Within DFT-r2SCAN, intermetallic PaZrTc₂ [Fm3̄m] is found to have an enthalpy of formation of -0.34 eV/atom. Within r²SCAN+rVV10, gratonite Pb₉As₄S₁₅ is found to have a mass density of 6.17 g/cm³, an energy above the lowest-energy combination of other phases of 3 meV atom⁻¹ and an atomization energy per atom of 3.58 eV/atom. As measured, Pb9As4S15 (R3m) has a density of 6.23 g/cm³ (gratonite, calculated from X-ray cell).